TiSi2 (Cmcm), Br trapped at a vacancy of Ti, Br next to 8 Si | PBEsol on rescaled r²SCAN geometries (remark: not checked against measurements; the lowest interstitial has a host atom off its site, which may take a high barrier to reach) | binding energy of interstitial bromine to the vacancy excluding ZPE (positive for attraction) 3.54 eV | Br–vacancy binding energy (relative to interstitial Br, positive for attraction, with r2SCAN ZPE correction) 3.54 eV